Simulation summary

Ga$_{2}$InTe$_{3}$ (C2/m), Te vacancy, 4i position, fractional coordinates 0.47, 0, 0.68 by r²SCAN+rVV10 with HSE06 band edges => free-to-bound emission linewidth at room temperature (hole capture in charge state -1) 0.32 eV
GaVO4 (Cmcm), interstitial Ga by r²SCAN with HSE06 band edges => free-to-bound emission linewidth at room temperature (hole capture in charge state +1) 0.58 eV